Within rev-vdW-DF2//r2SCAN+rVV10, the reaction O-AlCl2* + H2 → O-AlHCl* + HCl (co-reactant's ligand exchange; following O-H* + AlCl3 → O-AlCl2* + HCl; the grafted Al is bonded to one O and one OH of the surface) on (101) surface of α-cristobalite SiO₂ with 4.9 Q³ silanols per nm² (1.63 nm² surface cell) (remark: not checked against measurements) is found to have a pre-reaction adsorption energy (negative = energetically favorable) of -0.08 eV, a reaction energy from separated reactants to separated products of 1.56 eV, a net energy change for adsorption plus surface reaction, starting from separated reactants and excluding product desorption of 1.18 eV and a desorption energy of the gaseous byproduct of 0.37 eV.